Simulation summary

MgZnO2 (Pmc21) with In on 6.25% of the Zn sites (1.3×10²¹ cm⁻³), ordered alloy, periodic array of neutral dopants, at the undoped r2SCAN lattice, no spin-orbit coupling; r2SCAN meta-GGA (remark: not checked against measurements); number of free electrons per dopant: 1
ligand redistribution Co(CH$_2$CHCH$_2$)(CO)$_3$(g) + TiCl$_4$(g) → CoCl(CO)$_3$(g) + Ti(CH$_2$CHCH$_2$)Cl$_3$(g); ωB97X-D3(BJ); Co-Cl distance (new bond in the first product): 2.15 Å; Co-Cl Mayer bond order (new bond in the first product): 0.94; Hirshfeld charge on the Co in the first product: 0.06 e; Ti-C distance (new bond in the second product): 2.15 Å; Ti-C Mayer bond order (new bond in the second product): 1.73; Hirshfeld charge on the Ti in the second product: 0.38 e
the reaction SiClF2* → SiF2* + Cl* on Si/Ti-terminated Ti5Si3(0001); optB88-vdW//rev-vdW-DF2 (remark: the same calculation in rev-vdW-DF2 missed its lab check; the program warned about an electronic state); activation barrier from the adsorbed reactant: 0.85 eV
(0001) surface of α-quartz SiO$_2$ with 9.7 F per nm², etch step (*O)SiF3 + F(g) → *O• + SiF4(g) (F• breaking the last Si-O back bond, from the Si side; once the site has reacted with 1 HF), cell area 1.44 nm²; rev-vdW-DF2//r²SCAN+rVV10 (remark: r2SCAN+rVV10 missed its lab check on barriers; semilocal DFT tends to lower or remove radicals' barriers); activation barrier (from the adsorbed state): -0.03 eV; transition-state energy (relative to the separated reactants): -0.20 eV; reverse barrier (from the adsorbed products): 1.10 eV; overall barrier (largest rise from any state to a later one, desorption included): 0.35 eV
free-standing (001) slab of tetragonal (P42/nmc) Hf$_{0.5}$Zr$_{0.5}$O$_2$ with 4 cation layers, indexed on a 3.6 × 3.6 × 5.2 Å cell, Hf and Zr in alternate planes, in-plane lattice relaxed, with areas as cut, bare; one-shot HSE06 on r²SCAN+rVV10 orbitals and geometries (remark: not checked against measurements; the film left that phase as it relaxed, and what it became depends on the search); excess energy per surface area (mean of both faces, relative to the crystal): 0.660 J/m²; energy relative to the bulk monoclinic (P21/c) phase: 389.5 meV per cation
unfunctionalized (0001) face of hexagonal La$_2$O$_3$, C atom (bonded to H and 2 C; one of 3 alike) of intact adsorbed pyridine, adsorption density 0.83 nm⁻²; r²SCAN ΔSCF on r²SCAN+rVV10 geometries (remark: its lab check passed, but had no case like this; a little less sure, as it converged slowly); core-level C 1s binding energy (from the vacuum level of the adsorbate-free surface, calibrated to one measured line): 290.32 eV
thermal ALD cycle WOCl$_4$/purge/1,3-cyclohexadiene/purge for W growth on W(110), doses: 10 Pa for 2 s then 100 Pa for 10 s, with 5 s purges, chd: 1,3-cyclohexadiene; a mean-field microkinetic model on rev-vdW-DF2 (worse than guessing on published processes) (remark: this model missed its lab check; no growth of W; that may be false, as this functional puts deposition too far uphill); net W growth per cycle (300 °C): 0.00 atoms/nm²; net W growth per cycle (400 °C): 0.00 atoms/nm²
one Si atom replacing C in the vicinity of the SiO$_2$/4H-SiC(11$\bar{2}$0) interface, 0.5 Å inside the 4H-SiC as measured from interface 1, site with 4 bonds to Si; HSE06 hybrid DFT (remark: one site in one model; a metastable level; includes a wider rearrangement of the stack; involves a charge that breaks a bond of the interface's own; this method missed its lab check); transition level above valence band of 4H-SiC (-1/-2): 2.83 eV; transition level below conduction band of 4H-SiC (-1/-2): 0.30 eV; transition level above valence band of amorphous SiO2 (-1/-2): 5.24 eV; transition level below conduction band of amorphous SiO2 (-1/-2): 2.23 eV
OsSi (osmium monosilicide) (Pm$\bar{3}$m, cubic), freestanding NW (wire axis ∥ [100], D = 1.15 nm), 24 atoms/cell, cell formula Os$_{12}$Si$_{12}$; r2SCAN meta-GGA; share of the bulk's bonds lost in the ideal cut (bonds of up to 3.05 Å): 22 %; share of undercoordinated atoms in the ideal cut: 67 %
interstitial O near the interface of amorphous Al2O3 on amorphous SiO2, 5.5 Å into the amorphous SiO2 from interface 1, bonded to 2 Si at charge +1, bonded to 2 Si at charge -2, Fermi level at the VBM of amorphous Al2O3, against O2 molecules; r2SCAN meta-GGA (remark: one site in one model; includes a wider rearrangement of the stack; the defect moves or rebonds away from this site; not converged with the cell's size; its depth differs with its charge; not checked against measurements); formation energy (charge -2): 2.11 eV
aqueous conversion of [Pd(C2H3O2)2(H2O)2] (square planar, singlet, ligand bound by 2 carboxyl O) to [Pd(C2H3O2)2(H2O)] (square planar, singlet, ligand bound by 3 carboxyl O), balanced by liquid water; ligand, in any protonation state: acetate; ωB97M-V/SMD//B3LYP-D4 with no outer waters (remark: not checked against measurements); standard Gibbs energy change at 25 °C: 14.4 kJ/mol
CH$_3$CH$_2$I on CO-precovered Mo(110) (10.7 CO/nm²), A = 1.12 nm²; optB88-vdW//rev-vdW-DF2 (remark: the same calculation in rev-vdW-DF2 missed its lab check on clean surfaces); adsorption energy (negative if bound): -0.35 eV; change in adsorption energy from the clean surface (positive if weaker): 1.06 eV
amorphous indium gallium zinc oxide with an atomic ratio of In:Ga:Zn = 4:1:1, O atom (bonded to 2 In and 1 Ga; 3.35 Å from the defect) at an O vacancy holding one H (charge +1; as H on metal; the missing O was bonded to 3 In; nearest metals In at 2.1 Å, In at 2.2 Å, In at 2.2 Å, In at 3.0 Å and In at 3.5 Å); HSE06 on r²SCAN geometries (remark: such values missed their lab check; a learned potential made the glass); quadrupole coupling C_Q of ¹⁷O: 6.08 MHz
a single F adatom on monolayer WS2; HSE06//r²SCAN+rVV10 (remark: the same calculation in r2SCAN+rVV10 missed its lab check on barriers); hopping diffusion barrier in the easiest direction: 0.642 eV
non-crystalline In-Ga oxide of metal composition In:Ga = 1:1, O atom (bonded to 2 In and 1 Ga; 3.82 Å from the defect) at interstitial H (charge +1; as a hydroxyl; nearest metals Ga at 2.4 Å, In at 2.6 Å, In at 2.6 Å, In at 2.7 Å and In at 2.9 Å); HSE06 on r²SCAN geometries (remark: such values missed their lab check; a learned potential made the glass); quadrupole coupling C_Q of ¹⁷O: 3.98 MHz
one Ir interstitial in porous carbon-doped oxide (SiCOH) with a methyl-to-Si ratio of 2/3, Fermi energy at midgap; PBEsol on r²SCAN geometries (remark: not checked against measurements; the glass is a bond-switching model); most stable charge state: 0.00 e
bare Pt(111), Hf atom (bonded to 3 N and 5 C) of intact adsorbed HfCp(NMe2)3, coverage 0.94 per nm²; RPBE ΔSCF on r²SCAN+rVV10 geometries (remark: its lab check passed, but had no case like this; its calibration, in a metal, may not carry over; less sure for a transition metal in a compound); core-level Hf 4f7/2 binding energy (from the Fermi level, calibrated to one measured line): 16.02 eV
an As vacancy near the interface of Al2O3 on cation-terminated In0.5Ga0.5As(001), 2.0 Å into the In0.5Ga0.5As from interface 1, the upper cation-terminated (001) face of In0.5Ga0.5As against Al2O3, at a site bonded to 2 Ga + 2 In, Fermi level at the VBM of In0.5Ga0.5As, against grey As; HSE06 hybrid DFT (remark: one site in one model; includes a wider rearrangement of the stack; not converged with the cell's size; not checked against measurements); formation energy (charge -3): 5.34 eV
slab of Ge(111) whose top-layer atoms are each capped with one H, etch step (*Ge)3GeH + N2O(g) → (*Ge)2GeH-O-*Ge + N2(g) (N2O inserting O into the Ge-Ge back bond), in-plane cell area of 1.25 nm²; r²SCAN+rVV10; change in the cell's outward dipole (at the transition state, from the surface before the step): -0.13 e Å; Hirshfeld charge of the reacting N atom (at the transition state): 0.10 e; Hirshfeld charge of the reacting O atom (at the transition state): -0.18 e; change in the cell's outward dipole (after the step, with any gaseous product gone, from the surface before the step): -0.10 e Å
amorphous indium gallium zinc oxide with an atomic ratio of In:Ga:Zn = 3:2:1, In atom (bonded to 6 O at 2.13 to 2.28 Å), undefected host, quenched structure no. 3; HSE06 on r²SCAN geometries (remark: such values missed their lab check, which had only other elements; a learned potential made the glass); quadrupole coupling C_Q of ¹¹⁵In: -113 MHz
adsorbed CH$_2$CHC → adsorbed CHCHC + adsorbed H on η2-CuAl(001) with Al/Cu termination, lattice axes labelled so that b < c < a; optB88-vdW//rev-vdW-DF2 (remark: not checked against measurements); reaction energy (each species adsorbed separately): 0.49 eV
deposition of Mo5Si3(s) from 5 Mo(CO)6(g) and one Si3H8(g) with release of 30 CO(g) and 4 H2(g); RPBE//rev-vdW-DF2 (remark: this method missed its lab check, putting depositions too far uphill); electronic reaction energy: 19.45 eV; reaction free energy with each gas at 1 bar (200 °C): -0.77 eV; reaction free energy with each gas at 1 bar (300 °C): -4.61 eV; reaction free energy with each gas at 1 bar (400 °C): -8.39 eV
wurtzite AlN (P63mc), Si on Al's site next to Y on Al's site, in its lowest form at each charge; HSE06 hybrid DFT (remark: not checked against measurements); transition level above the valence band top at a hydrostatic volume change of -1.5% (+1/0): 5.252 eV; transition level above the valence band top at a hydrostatic volume change of +1.5% (+1/0): 5.186 eV; transition level above the valence band top at -2% biaxial strain in the (001) plane (+1/0): 5.363 eV; transition level above the valence band top at -1% strain under uniaxial stress along [100] in the most favourable orientation (+1/0): 5.235 eV; transition level above the valence band top at +1% strain under uniaxial stress along [100] in the most favourable orientation (+1/0): 5.190 eV
amorphous In-Ga oxide (In:Ga = 2:1), O atom (bonded to 3 In; 3.08 Å from the defect) at interstitial H (charge -1; as H on metal; nearest metals Ga at 1.7 Å, In at 1.9 Å, Ga at 3.0 Å, In at 3.2 Å and In at 3.4 Å); HSE06 on r²SCAN geometries (remark: such values missed their lab check; a learned potential made the glass; the structure isn't a minimum in HSE06; usually not the lowest form at this charge); quadrupole coupling C_Q of ¹⁷O: 5.66 MHz
InAl$_7$N$_8$ (Cm, monoclinic), Sc replacing Al, ordered alloy, lattice site 2a, coordination shell N ×4 at avg. 1.91 Å, Δμ(Sc) = -4.17 eV, Δμ(Al) = -3.06 eV w.r.t. the pure elements; r²SCAN with HSE06 band edges (remark: not checked against measurements); formation energy with Fermi level at valence band top (charge +1): 0.82 eV; formation energy with Fermi level at valence band top (charge 0): 0.93 eV; formation energy with Fermi level at valence band top (charge -1): 6.19 eV; formation energy with Fermi level in mid gap: 0.93 eV
Si–N bond cleavage in the silicon nitride cluster model Si(NHSiH$_3$)(OH)$_2$-NHSiH$_3$ by F⁻ with NH$_4$⁺ in aqueous solution, associative reaction path, 1 M etchant as a preformed complex, 3 added explicit waters; ωB97M-V/C-PCM//B3LYP-D4 (remark: this method missed its lab check; ωB97M-V's Si-N barriers are far below those from measured etch rates); Gibbs energy barrier at 25 °C (largest rise from the reactants or any minimum reached first): 47.8 kJ/mol; log10 of the Eyring rate per bond in s⁻¹ (25 °C, 1 mol/L of preassociated etchant): 4.4
ligand redistribution MoO$_2$Cl$_2$(g) + Ga(CH$_3$)$_3$(g) → MoO$_2$(CH$_3$)Cl(g) + Ga(CH$_3$)$_2$Cl(g); ωB97M-V//ωB97X-D3(BJ) (remark: not checked against measurements); activation enthalpy at 298 K (from separated reactants, singlet path): -1.2 kJ/mol
wurtzite beryllium oxide (P6$_3$mc, hexagonal), K in an interstitial position; DD-RSH-CAM; distance from the K atom to its nearest neighbour, O (charge +1): 2.10 Å
Ru(0001) covered by a quarter monolayer of hcp-hollow O in a (2×2) structure, band of the bend of CH bonded to two C and Ru (mixed with the C-C stretch of CH bonded to two C and Ru; the 4th highest in wavenumber of 7 such; 6 modes per cell) at the reacting site after the step RuCp2 → Ru(C5H5)* + C5H5*, simulation cell of 1.0 nm²; DFT (PBEsol) (remark: not checked against measurements; the product may have lower forms); infrared intensity (per cell, field normal to the surface): 2.8 km/mol
hexagonal molybdenum ditelluride, La replacing Mo; r²SCAN+rVV10 with HSE06 band edges (remark: less sure for a partly filled d or f shell; a charge may not be stable; this method missed its lab check); transition level above valence band (-2/-3): 1.04 eV; transition level below conduction band (-2/-3): 0.15 eV
Mg substitution for W at the (114)[1$\bar{1}$0] symmetric tilt GB in C11b-type WSi$_2$, solute on the W site 2.5 Å away from the interface plane, boundary area of 0.82 nm² per solute atom; r2SCAN meta-GGA (remark: not checked against measurements); segregation energy from a substitutional site in bulk WSi2 (negative if bound): -0.97 eV
MoS$_2$ (molybdenum disulfide) (P6$_3$/mmc, hexagonal), 2H phase, stretched in the [2$\bar{1}$$\bar{1}$0] direction, transverse and shear stresses relaxed; r²SCAN+rVV10; gap between the layers (at 0% tensile strain): 3.103 Å; gap between the layers (at 1% tensile strain): 3.102 Å; gap between the layers (at 2.5% tensile strain): 3.099 Å; gap between the layers (at 5% tensile strain): 3.090 Å; gap between the layers (at 7.5% tensile strain): 3.080 Å; gap between the layers (at 10% tensile strain): 3.071 Å